First-principles data

single-layer HfSe₂ stacked on polar single-layer Ga₂Se₃ with the α-In₂Se₃ structure, (1×1) on (1×1), polar sheet strained to be commensurate, on flipping its out-of-plane polarisation from away to towards HfSe₂ by rev-vdW-DF2 (remark: not checked against measurements; rough, as the gap is nearly or fully closed) => energy change per unit area 0.64 meV/Å², ΔVBO (HfSe₂ VBM − polar-layer VBM) -0.800 eV, ΔCBO (HfSe₂ CBM − polar-layer CBM) -0.698 eV, change in the site-averaged electrostatic potential difference (HfSe₂ minus polar layer) 0.803 V